r2SCAN with HSE06 band edges predicts that a Pt2Si/Si(110) Schottky contact, with segregated As (remark: this method failed its lab check) has an electron barrier of 0.46 eV and a hole barrier of 0.66 eV.